Computed values

compound, system, functional, remark, result
aqueous cleavage of the Si-O bond of Si(CH3)3-OSi(OH)3 (a cluster model of a silylated oxide or low-k film) by two HF, "3 more waters included explicitly, 1 mol dm⁻³ etchant with its components already associated, proceeds directly with no adduct", PBE0-D3(BJ)/SMD//B3LYP-D4, this method missed its lab check, Gibbs energy of the reactant complex relative to the separated reactants (25 °C) 16.9 kJ/mol
aqueous-phase H2PO4⁻ attack cleaving the Si–O linkage of a Si(OH)3-OB(OH)2 cluster representing borosilicate glass, "microsolvated by 3 extra waters, 1 mol/L etchant, associative route", PBE0-D3(BJ)/SMD//B3LYP-D4, this method missed its lab check, "Gibbs energy of the reactant complex relative to the separated reactants (25 °C) -6.9 kJ/mol; Gibbs energy of the first transition state relative to the separated reactants (Si-O forms, 25 °C) 23.6 kJ/mol; Gibbs energy of the intermediate relative to the separated reactants (adduct, 25 °C) 20.0 kJ/mol; Gibbs energy of the second transition state relative to the separated reactants (Si-O breaks and H transfer, 25 °C) 45.9 kJ/mol; Gibbs energy of the product complex relative to the separated reactants (25 °C) -2.1 kJ/mol"
Si–O bond cleavage in the low-k organosilicate cluster model Si(CH3)(OH)2–OSi(OH)3 by HF with HCl in aqueous solution, "with 3 extra water molecules treated explicitly, 1 mol L⁻¹ preassembled etchant, via an associative pathway", PBE0-D3(BJ)/SMD//B3LYP-D4, this method missed its lab check, "Gibbs energy of the reactant complex relative to the separated reactants (25 °C) 4.2 kJ/mol; Gibbs energy of the first transition state relative to the separated reactants (Si-F forms and 2 H transfers, 25 °C) 45.8 kJ/mol; Gibbs energy of the first intermediate relative to the separated reactants (adduct, 25 °C) 37.7 kJ/mol; Gibbs energy of the second transition state relative to the separated reactants (H transfer, 25 °C) 47.1 kJ/mol; Gibbs energy of the second intermediate relative to the separated reactants (adduct, 25 °C) 44.1 kJ/mol; Gibbs energy of the product complex relative to the separated reactants (25 °C) -6.3 kJ/mol"
aqueous cleavage of the Ge-Ge bond of Ge(OGeH3)2(GeH3)-GeH3 (a cluster model of germanium under its native oxide) by water, "in neat water with 3 additional explicit waters, associative route", LC-ωPBE-D3(BJ)/SMD//B3LYP-D4, this method missed its lab check, "Gibbs energy of the reactant complex relative to the separated reactants (25 °C) 11.0 kJ/mol; Gibbs energy of the first intermediate relative to the separated reactants (adduct, 25 °C) 102.2 kJ/mol; Gibbs energy of the second transition state relative to the separated reactants (Ge-Ge breaks, 25 °C) 150.2 kJ/mol; Gibbs energy of the second intermediate relative to the separated reactants (with the bond broken and a new group on the center, 25 °C) 139.8 kJ/mol; Gibbs energy of the product complex relative to the separated reactants (25 °C) -2.2 kJ/mol"